Relaxed structures from a DFT study of interstitial O near the interface of amorphous ZrO2 on amorphous Al2O3

They can include metastable forms and reference structures, such as a clean host or a free molecule. Learned potentials proposed many of the starting structures, and made any amorphous part.

A periodic cell (Al52O159Zr40, charge -2), relaxed in HSE06:
251
Lattice="11 0 0 0 11 0 0 0 23.5601" pbc="T T T"
Zr 10.943 6.666 0.047
Al 1.146 1.529 0.079
O 6.385 2.379 0.097
O 0.531 4.54 0.07
Al 3.169 6.944 0.143
Zr 5.132 9.174 0.383
O 9.24 3.342 0.485
Zr 4.358 1.786 0.73
O 3.466 5.223 0.681
Zr 1.582 9.539 0.763
Zr 8.095 1.807 0.875
O 2.432 0.485 1.02
O 4.731 7.291 1.127
O 1.634 7.506 1.126
O 10.306 8.459 1.075
Zr 8.309 8.948 1.139
O 0.249 2.043 1.494
O 8.422 10.899 1.524
O 7.125 5.418 1.668
O 3.647 9.459 1.894
O 4.908 3.373 1.972
Zr 10.874 3.842 2.036
O 6.335 9.379 1.951
Zr 4.955 5.399 2.135
O 9.989 6.019 2.072
O 4.708 0.866 2.436
O 1.095 9.72 2.652
O 7.25 1.775 2.794
O 1.559 4.338 2.864
Zr 10.814 8.025 3.114
Zr 2.82 0.068 3.202
O 8.645 8.93 3.175
O 3.644 6.663 3.291
Zr 4.712 8.364 3.312
Zr 8.285 5.487 3.412
O 9.465 3.796 3.574
Zr 7.614 10.821 3.588
O 6.377 6.889 3.707
Zr 5.369 2.5 3.829
O 9.335 0.774 4.105
O 4.47 4.571 4.125
O 0.962 6.771 4.092
O 3.527 1.769 4.285
O 6.982 3.987 4.259
Zr 2.406 5.292 4.314
O 9.416 7 4.431
O 1.318 0.693 4.503
O 6.153 9.455 4.52
O 3.647 9.708 4.477
Zr 8.556 2.521 4.934
Zr 7.655 8.008 5.029
O 10.982 8.977 5.007
O 6.804 1.244 5.134
Zr 10.656 10.916 5.486
O 1.949 3.603 5.585
O 7.678 5.943 5.641
O 8.512 9.879 5.577
Zr 5.749 5.086 5.8
Zr 2.452 1.597 6.018
O 4.303 7.539 5.993
O 5.315 3.114 6.08
Zr 0.107 7.208 6.075
O 10.284 1.918 6.16
O 1.878 6.074 6.222
O 10.469 5.244 6.31
Zr 4.85 9.474 6.348
O 4.214 0.57 6.499
O 8.274 3.329 6.764
O 6.762 8.399 6.804
O 1.421 0.021 6.864
Zr 5.927 1.532 7.215
O 4.132 5.212 7.221
Zr 1.058 4.326 7.263
Zr 8.703 5.25 7.454
O 1.292 8.212 7.452
O 10.045 10.523 7.544
Zr 3.122 7.034 7.638
O 9.523 7.347 7.633
Zr 7.966 9.877 7.585
O 7.893 0.929 7.713
O 6.619 5.226 7.73
O 1.812 2.505 7.922
O 5.942 10.48 7.888
Zr 9.64 1.855 8.115
O 3.785 8.976 8.107
O 10.291 3.873 8.446
Zr 0.84 9.959 8.447
O 1.678 5.7 8.639
O 5.963 2.724 8.858
Zr 5.127 4.617 8.92
O 4.05 1.165 9.212
O 0.076 0.949 9.465
O 8.656 5.633 9.489
O 8.429 9.336 9.486
O 4.224 6.354 9.614
Zr 4.346 10.198 9.675
O 3.37 3.781 9.786
Zr 2.242 1.905 9.864
Zr 9.523 7.51 9.884
O 2.193 10.547 9.893
O 8.95 2.342 10.009
O 0.114 8.78 10.033
O 5.747 8.663 10.311
Zr 2.264 5.408 10.531
Zr 9.646 4.153 10.591
O 2.355 7.513 10.622
O 5.943 0.165 10.667
O 0.976 3.79 10.7
Zr 5.415 2.105 10.809
O 5.735 4.193 10.923
O 10.642 6.141 11.114
Zr 7.325 9.714 11.173
Zr 4.439 7.488 11.345
Zr 10.204 0.934 11.371
O 3.621 1.84 11.581
O 8.468 7.91 11.561
Zr 1.553 9.079 11.633
O 3.686 9.383 11.564
O 1.242 1.475 11.798
O 8.287 0.411 11.856
O 8.28 4.57 12.126
O 10.158 2.796 12.18
Al 6.553 4.91 12.231
O 6.183 6.646 12.244
O 3.298 5.888 12.298
O 10.887 10.176 12.28
Al 0.852 3.236 12.404
O 6.376 2.147 12.73
Al 10.776 6.338 12.891
Al 2.667 1.266 12.967
Al 7.594 7.418 13.104
O 1.127 7.504 13.122
O 7.018 9.166 13.15
O 0.613 4.814 13.264
Al 8.054 1.429 13.386
O 2.033 10.497 13.434
O 2.108 2.895 13.631
O 9.101 6.386 13.702
O 9.762 0.813 13.836
O 4.152 0.679 13.855
Al 2.721 6.588 13.861
O 6.59 4.668 13.989
O 3.61 8.197 14.045
Al 8.381 4.611 14.092
Al 0.219 10.71 14.059
Al 5.568 1.614 14.228
O 8.585 2.872 14.383
Al 3.547 10.035 14.416
O 6.969 0.553 14.589
O 4.355 5.927 14.751
Al 6.844 9.796 14.796
Al 1.438 4.037 14.903
O 6.778 7.344 14.891
Al 10.105 2.103 15.112
O 0.748 1.153 15.164
Al 4.939 7.59 15.186
Al 5.397 4.652 15.273
O 1.911 5.767 15.28
O 5.185 9.542 15.383
O 10.721 9.626 15.373
O 5.177 2.861 15.45
O 10.737 3.791 15.502
O 8.152 9.226 15.842
O 8.352 5.19 15.958
O 2.977 10.674 15.969
Al 8.149 7.333 16.097
O 2.295 3.114 16.22
Al 2.125 1.235 16.255
O 9.919 7.062 16.375
O 9.457 1.197 16.507
Al 10.109 5.122 16.616
Al 0.004 8.433 16.64
Al 9.266 10.401 16.586
O 4.382 7.579 16.858
O 5.811 4.878 17.03
Al 2.068 6.119 17.022
Al 5.384 2.372 17.213
Al 4.36 10.192 17.156
O 5.158 0.716 17.294
O 1.555 7.825 17.293
O 7.124 2.756 17.494
Al 7.58 4.531 17.476
O 0.576 5.37 17.549
O 7.353 7.201 17.707
Al 8.371 1.579 17.818
O 10.352 9.682 17.801
O 2.391 1.441 17.96
Al 2.459 3.287 18.002
Al 5.631 7.657 18.042
O 8.012 10.873 17.966
O 9.436 4.214 18.066
O 3.107 5.157 18.068
O 5.609 9.378 18.337
O 2.978 9.961 18.392
O 4.312 3.119 18.485
Al 4.833 4.937 18.598
Al 2.11 8.546 18.822
Al 7.015 10.062 19.145
O 1.069 3.431 19.191
Al 10.993 4.923 19.228
O 7.485 5 19.206
O 5.306 6.539 19.326
Al 2.678 0.396 19.435
O 8.958 2.007 19.392
Al 10.698 10.288 19.435
O 9.697 6.627 19.46
Al 7.951 6.827 19.462
O 0.876 0.508 19.81
Al 8.629 3.753 19.83
O 0.637 8.841 19.766
O 7.74 8.677 19.952
O 1.073 6.099 20.1
O 3.001 7.782 20.098
O 5.185 4.37 20.38
Al 10.909 7.382 20.435
O 6.732 0.283 20.475
O 2.747 1.88 20.47
Al 0.991 2.195 20.47
Al 3.916 3.145 20.627
O 9.517 10.76 20.617
O 10.068 4.226 20.742
O 3.82 10.485 20.73
Al 8.282 1.201 20.866
Al 2.619 6.174 20.986
Al 5.654 5.919 21.139
O 7.72 2.955 21.193
O 7.255 6.695 21.166
Al 3.956 8.691 21.288
O 2.847 4.382 21.38
Al 5.213 0.295 21.477
O 5.004 2.126 21.6
Al 7.378 8.386 21.741
O 5.67 9.059 21.847
O 4.241 6.752 21.863
O 0.331 2.388 22.123
Al 6.295 3.272 22.105
O 10.672 7.835 22.075
Al 9.777 10.613 22.364
Al 10.134 3.901 22.547
O 8.737 1.034 22.602
O 1.86 6.292 22.602
O 6.246 4.939 22.656
O 8.499 9.447 22.683
O 9.232 5.586 22.964
O 3.197 8.768 22.967
Al 2.315 4.411 23.125
O 0.365 10.813 23.146
O 5.059 0.113 23.252
O 2.64 2.685 23.52
Al 7.55 5.828 23.493
O 7.193 7.613 23.549

A periodic cell (Al52O159Zr40, charge -1, net moment 1 μB), relaxed in HSE06:
251
Lattice="11 0 0 0 11 0 0 0 23.5601" pbc="T T T"
O 6.469 2.499 0.015
Al 3.273 6.97 0.024
Al 1.183 1.523 0.057
O 0.641 4.528 0.144
Zr 0.035 6.631 0.091
O 9.435 3.253 0.538
Zr 4.494 2.009 0.556
O 3.578 5.26 0.59
Zr 4.996 9.387 0.649
Zr 1.512 9.503 0.671
Zr 8.154 1.816 0.836
O 2.319 0.363 0.926
O 4.837 7.363 0.911
Zr 8.393 9.057 1.026
O 10.424 8.491 1.089
O 1.817 7.474 1.196
O 8.754 0.011 1.477
O 7.306 5.328 1.504
O 0.54 2.051 1.622
O 6.569 9.75 1.738
O 4.994 3.559 1.935
Zr 5.158 5.629 1.968
O 3.505 9.461 1.981
Zr 10.998 3.811 2.132
O 10.107 6.069 2.111
O 4.498 1.029 2.269
O 7.101 1.644 2.703
O 1.169 9.545 2.745
Zr 2.615 0.318 3.085
O 1.576 4.402 3.113
Zr 10.635 8.005 3.133
O 8.638 8.937 3.122
Zr 8.286 5.465 3.278
O 3.782 6.428 3.283
O 9.463 3.719 3.541
O 6.615 6.727 3.493
Zr 2.83 8.204 3.505
Zr 7.522 10.768 3.471
Zr 5.278 2.469 3.651
O 1.228 7.061 4.034
O 9.133 0.782 4.23
O 6.986 4.004 4.169
O 3.437 1.783 4.284
O 6.082 9.641 4.449
O 1.117 0.801 4.484
O 4.497 4.222 4.505
O 9.37 6.963 4.457
O 3.298 9.955 4.491
Zr 2.618 5.14 4.565
Zr 7.441 7.985 4.912
Zr 8.411 2.576 4.972
O 10.882 8.981 5.044
O 6.497 1.585 5.243
Zr 10.505 10.903 5.515
O 3.531 7.861 5.642
O 8.451 9.756 5.622
O 1.9 3.528 5.71
O 7.523 6.09 5.819
Zr 5.926 4.814 5.934
Zr 2.351 1.526 6.032
Zr 10.898 7.191 6.135
Zr 4.718 9.603 6.134
O 1.611 5.989 6.225
O 10.056 2.021 6.273
O 10.233 5.216 6.34
O 4.138 0.587 6.481
O 4.202 5.973 6.49
O 7.746 3.567 6.648
O 6.471 8.442 6.651
O 1.292 10.964 6.827
O 4.894 3.391 7.129
Zr 0.794 4.225 7.255
Zr 5.804 1.547 7.427
O 1.109 8.184 7.483
Zr 7.806 9.814 7.55
Zr 8.525 5.304 7.559
O 9.937 10.525 7.568
O 7.813 0.901 7.685
Zr 2.889 7.069 7.663
O 9.428 7.34 7.69
O 5.826 10.475 7.882
O 1.599 2.4 7.961
O 6.467 5.37 7.981
O 3.746 8.918 8.004
Zr 9.6 1.676 8.248
O 10.042 3.788 8.451
Zr 0.754 9.968 8.484
O 1.56 5.574 8.575
Zr 5.117 4.349 8.991
O 4.107 1.173 9.099
O 6.224 2.579 9.174
O 4.111 6.175 9.437
O 0.007 0.785 9.535
O 8.359 9.293 9.458
O 8.626 5.639 9.584
Zr 4.33 10.157 9.571
Zr 2.258 1.873 9.847
O 3.247 3.735 9.759
O 2.222 10.554 9.81
Zr 9.491 7.502 9.917
O 8.974 2.221 10.12
O 0.078 8.775 10.061
O 5.752 8.596 10.185
O 2.31 7.48 10.363
Zr 2.162 5.392 10.486
Zr 9.617 4.101 10.619
O 5.875 0.039 10.715
O 0.883 3.752 10.666
Zr 5.525 1.981 11.002
O 5.586 4.13 11.033
O 10.665 6.103 11.1
Zr 4.455 7.372 11.111
Zr 7.295 9.657 11.181
Zr 10.187 0.903 11.469
O 3.65 1.736 11.541
O 3.661 9.225 11.472
O 8.473 7.901 11.595
Zr 1.556 8.997 11.614
O 1.263 1.469 11.782
O 8.252 0.346 11.914
O 8.235 4.499 12.116
Al 6.519 4.894 12.242
O 3.264 5.953 12.212
O 6.174 6.627 12.189
O 10.17 2.79 12.254
O 10.933 10.141 12.299
Al 0.872 3.217 12.392
O 6.415 2.094 12.851
Al 10.781 6.307 12.874
Al 2.693 1.24 12.959
O 1.134 7.491 13.043
Al 7.563 7.384 13.113
O 0.679 4.816 13.235
O 6.972 9.129 13.157
O 2.072 10.482 13.421
Al 8.068 1.361 13.469
O 2.152 2.889 13.606
O 9.104 6.331 13.674
O 9.798 0.784 13.833
Al 2.757 6.587 13.829
O 4.187 0.65 13.861
O 6.6 4.66 13.999
Al 8.385 4.57 14.096
O 3.554 8.198 14.14
Al 0.273 10.683 14.071
Al 5.587 1.551 14.346
O 8.594 2.835 14.423
Al 3.547 10.017 14.444
O 6.995 0.487 14.67
O 4.374 5.904 14.687
Al 6.842 9.722 14.823
Al 1.478 4.05 14.881
O 6.777 7.332 14.897
O 0.785 1.157 15.148
Al 10.149 2.1 15.107
Al 4.917 7.566 15.201
Al 5.402 4.643 15.276
O 1.941 5.787 15.261
O 5.182 9.508 15.435
O 10.761 9.61 15.376
O 5.186 2.857 15.484
O 10.77 3.801 15.475
O 8.187 9.185 15.835
O 8.376 5.194 15.953
O 2.997 10.709 15.977
Al 8.167 7.308 16.102
O 2.327 3.134 16.207
Al 2.149 1.264 16.256
O 9.945 7.052 16.368
O 9.497 1.178 16.492
Al 10.159 5.138 16.601
Al 9.279 10.383 16.576
Al 0.028 8.424 16.652
O 4.375 7.449 16.873
O 5.827 4.863 17.036
Al 2.143 6.154 17.009
Al 5.42 2.405 17.249
Al 4.364 10.242 17.168
O 5.197 0.745 17.29
O 1.583 7.843 17.31
O 7.166 2.776 17.488
Al 7.611 4.554 17.474
O 0.636 5.389 17.527
O 7.358 7.203 17.707
Al 8.396 1.574 17.785
O 10.36 9.672 17.799
O 8.011 10.872 17.934
O 2.432 1.473 17.959
Al 2.484 3.318 17.992
Al 5.63 7.649 18.042
O 9.491 4.263 18.066
O 3.145 5.153 18.072
O 5.593 9.376 18.3
O 2.979 9.991 18.39
O 4.346 3.129 18.542
Al 4.871 4.947 18.611
Al 2.119 8.575 18.843
Al 6.995 10.078 19.114
O 1.109 3.455 19.176
Al 0.045 4.947 19.21
O 7.525 5.029 19.198
O 9.003 2.029 19.338
O 5.328 6.54 19.349
Al 2.691 0.419 19.441
Al 10.711 10.313 19.415
O 9.706 6.677 19.507
Al 7.962 6.857 19.474
O 0.883 0.539 19.793
Al 8.697 3.78 19.793
O 0.646 8.874 19.794
O 7.67 8.692 19.955
O 1.096 6.141 20.08
O 3.032 7.831 20.111
O 6.718 0.317 20.43
O 5.259 4.364 20.424
O 2.754 1.895 20.483
Al 1.004 2.224 20.453
Al 10.931 7.412 20.477
Al 3.935 3.153 20.593
O 9.502 10.807 20.554
O 10.144 4.197 20.731
O 3.846 10.508 20.72
Al 8.264 1.246 20.789
Al 2.639 6.21 20.952
O 7.728 2.994 21.099
Al 5.671 5.959 21.149
O 7.289 6.716 21.198
O 2.883 4.415 21.339
Al 3.979 8.744 21.335
Al 5.238 0.286 21.489
O 5.004 2.153 21.623
O 4.245 6.79 21.848
Al 7.349 8.43 21.77
Al 6.306 3.36 21.977
O 5.666 9.121 21.971
O 0.388 2.397 22.137
O 10.761 7.834 22.145
Al 9.763 10.712 22.295
O 8.716 1.118 22.527
Al 10.248 3.879 22.564
O 6.281 4.994 22.637
O 1.884 6.301 22.584
O 8.521 9.528 22.601
O 9.38 5.514 22.94
O 3.124 8.828 22.956
Al 2.388 4.446 23.104
O 0.318 10.842 23.1
O 5.027 0.207 23.253
Al 7.683 5.84 23.351
O 2.697 2.699 23.483
O 7.45 7.589 23.546

A periodic cell (Al104O317Zr80, charge +2), relaxed in HSE06:
501
Lattice="11 11 0 -11 11 0 0 0 23.5601" pbc="T T T"
O 0.701 4.493 0.099
O 0.722 15.503 0.096
Zr 0.016 6.514 0.171
Zr 0 17.519 0.207
Zr 1.103 9.46 0.308
Zr 1.151 20.48 0.291
Zr -6.397 13.226 0.447
Zr 4.621 13.234 0.439
O -1.41 3.051 0.508
O 3.859 5.355 0.494
O -4.021 7.159 0.506
O 6.895 7.189 0.5
O 2.309 11.125 0.47
O -8.678 11.159 0.497
O -1.39 14.052 0.496
O 3.878 16.354 0.489
Zr -2.906 12.807 0.779
Zr 8.079 12.754 0.789
O -1.117 8.128 0.993
Zr -3.056 8.812 0.978
Zr -6.591 9.998 1.026
Zr 4.397 9.998 1.003
Zr 7.873 8.857 1.07
O -1.258 19.013 1.09
O -2.535 10.914 1.347
O -6.701 7.722 1.444
O 4.306 7.723 1.419
O 8.454 10.882 1.379
O 1.289 18.676 1.439
O 1.354 7.61 1.468
O -3.557 15.949 1.504
O 0.829 1.905 1.628
O -3.572 4.933 1.603
O 0.861 12.89 1.603
O -4.777 9.715 1.723
O 6.166 9.758 1.837
Zr -5.61 5.714 1.935
Zr 5.407 5.753 1.894
O -6.676 12.021 2.011
O 4.28 12.021 1.984
O -0.789 16.631 2.047
Zr -0.067 3.758 2.119
O -0.804 5.736 2.08
O -6.004 14.64 2.061
O 4.98 14.62 2.053
Zr 0.043 14.732 2.134
O 0.559 9.919 2.222
O 0.535 20.983 2.215
O 6.893 12.595 2.539
O -7.869 9.808 2.608
O 3.142 9.794 2.575
Zr -8.988 11.608 2.744
Zr 1.991 11.552 2.729
O -4.045 12.631 2.651
O 1.627 4.233 2.938
Zr -0.378 8.087 2.922
Zr -0.372 19.245 2.924
O 1.667 15.293 3.018
O -2.505 8.925 3.051
O 8.408 8.986 3.141
Zr 2.932 7.844 3.159
Zr -3.582 10.729 3.249
Zr -2.587 16.312 3.232
Zr 2.977 18.858 3.224
O -4.257 17.652 3.32
Zr -2.679 5.326 3.402
O 3.935 6.113 3.364
O -4.309 6.677 3.366
Zr 7.321 10.778 3.424
O 3.934 17.071 3.382
O -1.506 3.55 3.593
Zr 5.143 13.316 3.613
Zr -5.856 13.389 3.644
O -1.441 14.516 3.556
O 1.25 6.884 3.942
O 1.187 18.127 3.914
O 3.215 12.575 4.087
O -7.761 12.679 4.093
O 6.963 14.927 4.223
O -3.908 14.992 4.188
O -1.52 6.946 4.313
O -2.094 11.592 4.333
O 8.968 11.616 4.271
O -1.581 17.935 4.273
O 0.905 11.705 4.43
Zr 2.638 4.854 4.466
O -4.817 9.709 4.499
O -10.027 11.706 4.471
O 6.081 9.585 4.605
Zr 2.729 15.832 4.576
Zr 7.49 7.866 4.836
O 0.057 8.985 4.779
O 4.442 14.827 4.776
O -6.531 15.003 4.777
O -0.104 20.053 4.839
Zr -3.449 7.946 4.871
O -7.477 8.398 5.038
O 3.323 8.534 4.992
Zr -2.595 13.476 4.994
Zr 8.323 13.473 5.033
O 6.464 12.435 5.093
O -4.667 12.863 5.359
O 1.71 3.392 5.602
Zr -0.622 10.75 5.56
Zr 10.376 10.84 5.561
O 1.671 14.38 5.611
O -3.382 5.995 5.687
Zr 0.304 7.154 5.771
O -2.321 9.395 5.782
O 8.455 9.389 5.85
Zr 0.184 18.177 5.754
Zr 2.227 12.42 5.936
O -3.509 17.063 5.856
Zr -8.683 12.403 5.982
Zr -4.902 15.472 6.031
Zr 5.927 15.74 6.012
Zr -6.182 9.436 6.135
Zr 4.571 9.583 6.064
O 1.772 16.894 6.076
O 2.021 5.923 6.194
O -6.852 11.392 6.243
O -0.991 1.893 6.261
O 4.089 11.525 6.306
O -0.94 12.886 6.258
O -0.609 5.485 6.482
O 6.077 8.099 6.542
O -0.706 16.517 6.525
O 4.285 16.901 6.52
O -4.515 8.291 6.585
O -3.038 14.566 6.635
O -3.153 3.547 6.667
O 4.665 6.315 6.76
O 1.278 10.827 6.756
O -9.724 10.874 6.789
O 5.019 14.258 7.218
Zr 0.814 4.152 7.27
O -6.163 14.246 7.258
Zr 0.752 15.165 7.259
O 5.62 7.124 7.434
O 1.044 8.054 7.436
O 1.062 19.055 7.358
Zr -5.283 12.343 7.47
Zr 5.752 12.367 7.543
Zr -2.442 5.361 7.573
O 9.928 10.448 7.606
O -1.063 10.46 7.619
O -3.229 11.774 7.59
Zr -2.469 16.413 7.638
Zr -3.125 9.514 7.663
O 7.786 11.8 7.686
Zr 2.957 17.863 7.666
Zr 7.892 9.615 7.751
O 1.654 2.35 7.888
Zr 2.833 7.017 7.94
O -7.255 8.728 7.91
O 3.608 8.905 7.916
O -5.167 10.291 7.929
O 5.841 10.268 7.864
O 1.646 13.356 7.902
O -4.481 5.298 7.985
O -2.101 7.518 7.958
O -2.219 18.582 8.026
O -4.428 15.984 8.084
Zr -1.496 12.606 8.231
Zr -1.435 1.62 8.259
O -0.923 3.728 8.372
O -0.937 14.747 8.415
Zr 0.745 9.915 8.488
O 1.645 16.444 8.516
Zr 0.754 20.828 8.451
O 1.576 5.449 8.592
O -7.059 11.925 8.842
O 4.042 11.986 8.916
Zr 5.18 15.238 9.038
Zr -5.89 15.13 9.098
O -4.875 13.311 9.279
O 6.196 13.408 9.276
O 4.156 17.061 9.448
O 0.059 0.759 9.5
O 4.176 5.996 9.5
Zr -6.681 10.003 9.528
O 0.019 11.769 9.499
O -2.324 5.556 9.6
O -2.544 9.493 9.636
Zr 4.316 10.051 9.565
O -2.332 16.599 9.648
O 8.492 9.579 9.708
O 3.192 3.615 9.839
O -8.805 10.367 9.818
Zr -8.734 12.72 9.779
Zr 2.275 12.807 9.795
O 3.292 14.64 9.756
O 2.2 10.466 9.852
Zr -1.566 7.499 9.973
O 0.097 8.715 10.044
Zr -1.586 18.526 10.031
O 0.087 19.69 10.033
O -2.006 2.194 10.119
O 2.369 7.418 10.083
O 5.807 8.538 10.149
O -2.03 13.202 10.11
O -5.189 8.491 10.155
O 2.33 18.395 10.283
Zr 2.161 5.308 10.525
Zr 2.22 16.338 10.482
Zr -1.358 4.069 10.644
Zr -1.352 15.082 10.639
O 0.812 3.754 10.667
O -5.216 10.929 10.708
O 5.794 10.988 10.729
O 0.891 14.759 10.655
O -0.338 6.106 11.112
Zr -6.474 7.281 11.111
Zr 4.556 7.268 11.09
O -5.386 14.991 11.127
O 5.646 15.074 11.079
O -0.368 17.102 11.141
Zr -3.726 9.668 11.239
Zr -5.349 12.849 11.198
Zr 5.604 12.933 11.159
Zr 7.265 9.715 11.286
O 3.665 9.077 11.441
O -7.283 12.565 11.435
Zr -0.804 0.85 11.461
O -7.307 9.101 11.458
Zr -0.822 11.885 11.453
O 3.691 12.641 11.468
O -2.589 7.879 11.625
Zr 1.556 8.972 11.569
Zr 1.584 19.936 11.566
O 1.303 1.442 11.741
O 1.289 12.46 11.746
O -2.611 18.915 11.664
O -2.811 11.414 11.955
O 8.211 11.412 11.979
O -2.712 4.475 12.171
O 3.236 6.008 12.182
O 6.185 6.55 12.215
O -4.813 6.575 12.235
O -0.796 13.753 12.248
O -2.724 15.465 12.164
O 3.272 16.915 12.205
O -0.804 2.714 12.279
Al -4.433 4.847 12.304
O -0.03 10.133 12.276
Al -4.443 15.811 12.305
O -0.031 21.114 12.286
Al 0.894 3.17 12.375
Al 0.906 14.198 12.377
Al -0.21 6.295 12.877
Al -8.251 12.218 12.909
Al 2.728 12.234 12.925
Al -0.207 17.291 12.9
O 1.151 7.487 12.993
O -4.524 13.135 13.009
O 6.459 13.139 12.968
O 1.165 18.465 13.027
O 0.712 4.799 13.21
Al -3.445 7.374 13.156
O -4.024 9.129 13.207
O 6.917 9.123 13.223
O 0.688 15.791 13.246
Al -3.469 18.367 13.171
O -8.875 10.476 13.405
O 2.117 10.476 13.397
O 2.233 2.9 13.539
Al -2.883 12.364 13.555
Al 8.12 12.373 13.55
O 2.223 13.905 13.559
O -1.874 6.345 13.707
O -1.889 17.344 13.713
Al 2.76 6.62 13.82
O -6.736 11.649 13.823
O 4.246 11.653 13.826
O -1.168 11.767 13.84
Al 2.768 17.592 13.816
O 9.825 11.746 13.865
O -4.356 4.641 14.063
O -7.426 8.194 14.142
Al -10.674 10.681 14.061
Al 0.321 10.692 14.055
O -4.361 15.642 14.068
Al -2.568 4.576 14.156
O 3.56 8.209 14.164
Al -2.573 15.579 14.156
Al -7.409 10.022 14.436
Al 3.581 10.031 14.444
Al 5.615 12.543 14.425
O -2.336 2.842 14.473
Al -5.375 12.53 14.454
O -2.327 13.847 14.465
O 4.386 5.876 14.65
O 7.026 11.492 14.744
O 4.396 16.87 14.661
Al 1.528 4.09 14.84
O -3.959 11.477 14.761
O -4.218 7.331 14.922
O 6.771 7.317 14.931
Al -4.142 9.705 14.875
Al 6.847 9.726 14.885
Al 1.524 15.09 14.857
O 0.859 1.202 15.074
Al -0.767 2.124 15.095
O 0.858 12.203 15.076
Al -0.764 13.136 15.096
Al -6.084 7.538 15.19
Al 4.91 7.544 15.197
O 1.948 5.841 15.252
Al -5.594 15.63 15.313
Al 5.414 15.625 15.311
O 1.96 16.832 15.265
O -0.19 9.651 15.389
O -0.181 20.648 15.405
O -0.166 3.844 15.489
O -5.817 9.505 15.456
O 5.177 9.512 15.47
O -0.164 14.841 15.521
O -5.783 13.828 15.589
O 5.22 13.828 15.577
O 8.228 9.179 15.839
O -2.77 9.178 15.852
O -2.568 5.219 15.979
O -7.93 10.808 15.956
O 3.058 10.807 15.963
O -2.569 16.222 15.985
Al -2.788 7.307 16.087
Al -2.787 18.304 16.086
O 2.38 3.192 16.168
Al -8.819 12.339 16.221
Al 2.178 12.341 16.23
O 2.383 14.189 16.179
O -1.018 7.087 16.389
O -1.016 18.087 16.392
Al -1.68 10.432 16.543
Al 9.332 10.42 16.543
O -1.366 12.23 16.494
O 9.635 12.221 16.501
Al -0.766 5.189 16.619
Al -0.763 16.195 16.633
Al 0.047 8.468 16.68
Al 0.055 19.46 16.691
O -6.679 7.351 16.848
O 4.324 7.352 16.854
Al 2.233 6.251 16.995
Al 2.245 17.252 17.002
O -5.161 15.9 17.066
O 5.844 15.884 17.066
Al -6.665 10.307 17.182
Al 4.34 10.309 17.181
O 1.615 7.925 17.34
Al 5.494 13.415 17.343
Al -5.508 13.413 17.352
O 1.622 18.924 17.353
Al -3.37 4.669 17.516
O -5.705 11.734 17.482
O 5.287 11.74 17.473
Al -3.376 15.69 17.523
O 0.692 5.516 17.564
O -3.766 13.869 17.559
O 7.239 13.853 17.558
O 0.696 16.529 17.579
O -3.642 7.134 17.668
Al -2.495 12.677 17.737
Al 8.503 12.655 17.745
O -3.633 18.139 17.676
O -0.651 9.709 17.811
O -2.985 11 17.794
O 8.019 10.976 17.806
O -0.651 20.694 17.824
O -8.569 12.541 17.932
O 2.433 12.542 17.941
Al 2.497 3.383 17.96
Al -5.383 7.614 17.985
Al 5.624 7.617 17.987
Al 2.503 14.384 17.969
O -1.444 4.365 18.112
O 3.154 5.179 18.075
O -1.447 15.388 18.126
O 3.16 16.176 18.083
O -5.478 9.337 18.192
O 5.529 9.339 18.194
O -8.04 10.069 18.403
O 2.968 10.07 18.404
Al 4.857 4.976 18.611
O -6.646 14.159 18.566
O 4.364 14.158 18.575
Al 4.866 15.972 18.616
Al 2.11 8.662 18.875
Al 6.874 10.238 18.877
Al -4.137 10.259 18.853
Al 2.109 19.661 18.889
O 1.128 3.551 19.137
O 1.131 14.557 19.143
Al 0.105 5.055 19.236
O -1.869 2.025 19.322
O -3.401 5.113 19.267
O -5.703 6.57 19.337
O 5.302 6.574 19.34
O -1.875 13.048 19.316
O -3.408 16.125 19.279
Al 0.113 16.062 19.251
Al -2.979 6.956 19.43
Al -0.341 10.373 19.423
Al -8.366 11.51 19.437
Al 2.642 11.511 19.441
Al -0.342 21.364 19.435
Al -2.985 17.959 19.456
O -3.336 8.861 19.634
O -1.253 6.83 19.658
O 7.638 8.835 19.68
O -10.187 11.624 19.744
O 0.821 11.624 19.747
O -1.262 17.85 19.696
Al -2.22 3.806 19.764
O 0.652 8.978 19.845
Al -2.222 14.823 19.769
O 0.659 19.978 19.871
O 1.089 6.206 20.247
O 3.003 7.909 20.176
O 3.012 18.911 20.184
O -4.338 11.417 20.261
O 6.668 11.403 20.271
O 1.081 17.217 20.277
Al 0.936 2.304 20.372
Al 0.944 13.305 20.372
O -5.716 15.41 20.409
O 5.302 15.412 20.424
O -8.307 12.999 20.467
O 2.701 13.004 20.469
Al -0.004 7.547 20.619
O 9.409 10.741 20.596
O -1.591 10.775 20.574
Al -7.084 14.213 20.576
Al 3.928 14.215 20.579
O -0.786 4.203 20.738
Al 8.238 12.243 20.701
Al -2.771 12.264 20.688
O -0.786 15.209 20.742
Al -0.012 18.558 20.659
O -7.297 10.643 20.761
O 3.704 10.645 20.765
Al 2.668 6.3 21.026
O -3.226 14.006 21.016
O 7.788 13.991 21.019
Al 2.672 17.309 21.036
Al -5.235 6.049 21.101
Al 5.743 6.043 21.096
O -3.735 6.989 21.129
O -3.735 17.964 21.182
Al -3.784 8.722 21.322
Al -7.048 8.905 21.338
Al 3.931 8.904 21.339
O 2.943 4.527 21.37
Al 7.202 8.702 21.378
Al -5.764 11.293 21.434
Al 5.241 11.29 21.437
O 2.955 15.54 21.365
O -5.997 13.216 21.599
O 5.014 13.215 21.596
O -5.362 9.38 21.656
O 5.618 9.366 21.678
Al -4.672 14.429 21.814
Al 6.343 14.431 21.811
O -6.618 6.94 21.878
O 4.358 6.924 21.869
O 0.409 2.386 22.089
O 0.419 13.392 22.085
O 0.086 8.044 22.331
Al -1.542 10.623 22.324
Al 9.453 10.586 22.351
O 0.067 19.081 22.378
Al -0.689 3.828 22.537
O -4.571 5.044 22.507
O -2.587 12.019 22.477
O 8.414 11.991 22.484
Al -0.677 14.842 22.54
O -4.614 16.037 22.505
O -2.671 9.282 22.569
O 8.306 9.267 22.628
O 2.014 6.382 22.765
O 2.03 17.404 22.777
O -1.612 5.474 22.949
O -1.614 16.499 22.926
O -7.84 8.891 23.045
O 3.13 8.871 23.034
O 0.011 10.914 23.04
Al 2.49 4.541 23.138
Al 2.504 15.548 23.131
O 0.014 21.914 23.054
O -5.933 11.346 23.227
O 5.1 11.35 23.228
Al 1.274 12.521 23.434
O 2.759 13.775 23.443
Al -3.301 16.73 23.436
Al 1.25 1.534 23.46
O 2.745 2.774 23.461
Al -3.279 5.643 23.526
Al 3.533 7.07 23.492
O -4.475 13.692 23.506
O 6.543 13.703 23.496
Al 3.557 18.072 23.499
